Simulation summary

cubic zirconium(III) nitride in Fm-3m, bound C–vacancy pair, with the vacancy on the Zr site,, C next to 1 N, host N displaced off the lattice sites / r2SCAN / nearest C–N separation 1.33 Å / C–vacancy distance (vacancy on the nearest ideal N site) 0.38 Å / d(C–nearest vacant Zr site) 2.7 Å